Calculated properties

## Ag2P3O9 (P63/mcm)
r²SCAN results
elongation of the equilibrium shape: 1.23
flatness of the equilibrium shape: 1
share of the equilibrium shape on its main form of face: 52 %
mean surface energy of the equilibrium shape: 0.356 J/m²
formation energy of a 5 nm particle: -1.726 eV per atom
sphericity of the equilibrium shape: 0.92

## Nb3Sb3Te4 (I-42m)
r2SCAN+rVV10 results
density: 8.04 g/cm³
energy above competing phases: 67 meV/atom
cohesive energy: 4.26 eV/atom
states at Fermi level: 0.51 per eV per atom

## Ge5Te6 (R-3m), (0001)-oriented surface
r2SCAN+rVV10 results
work function: 5.0 eV

## Dy3Cu6Sn5 (Immm), (010) surface
r2SCAN+rVV10 results
surface energy: 1.3 J/m2